First-principles data

We ran r2SCAN+rVV10 on Na2MgHgP (P4/nmm, #129) and found that its magnetic moment is 0.00 μB per atom.

We ran PBEsol, Reuss's bound at 300 K on YSi (Pnma, #62) and found that its bulk modulus in the Reuss approximation at room temperature calculated with the PBEsol functional is 74.2 GPa.

We ran DFT (r2SCAN) on K2Dy4Cu4S9 (C2/m, #12) and found that its formation energy per atom is -1.66 eV atom⁻¹.

When PbBrCl (Pnma, #62) is calculated with r2SCAN+rVV10, the calculated direct gap E_g^dir is 4.03 eV.